Calculated properties

crystal, symmetry, case, theory, result
trigonal Ga3N2As, P3m1, -, r²SCAN, DOS within ~0.2 eV of EF 0.099 states/eV per atom
Nb2IrCu, P4/mmm, -, MS2, DOS within ~0.2 eV of EF 0.946 states/eV per atom
LiReCl6, C2/m, -, r2SCAN+rVV10, DOS within ~0.2 eV of EF 0.458 states/eV per atom; spin polarisation near the Fermi level 100 %; maximum spin magnetic moment on a single atom 1.395 Bohr magnetons
tetragonal La2NiAs2, I4/mmm, -, r2SCAN+rVV10, DOS within ~0.2 eV of EF 0.285 states/eV per atom
Ni2Si3, P63/mmc, -, r2SCAN+rVV10, DOS within ~0.2 eV of EF 0.264 states/eV per atom
trigonal La2YO3, P-3m1, "(0001) in-plane biaxial strain of +2.4%, no out-of-plane cell relaxation", r²SCAN, DOS within ~0.2 eV of EF 0.467 states/eV per atom; ΔE vs. the undeformed cell 16.16 meV per atom; average in-plane stress (σxx + σyy)/2 (tensile > 0) 6.425 GPa
HfRuGa5, P4/mmm, -, r²SCAN, DOS within ~0.2 eV of EF 0.335 states/eV per atom
BaAl2, Fd-3m, -, PBEsol, DOS within ~0.2 eV of EF 0.564 states/eV per atom; isotropically averaged Drude plasma energy 4.853 eV; ⟨ρλ⟩ (orientational average) 14.34 10⁻¹⁶ Ω m²